Computed values

When Lu3Pt3In2Sn (space group Amm2) is calculated with PBE (remark: doubtful: the cell and its end members may not have kept one structure), the mixing enthalpy with respect to P-62m LuPtSn and P-62m LuPtIn is -6.288 meV atom⁻¹.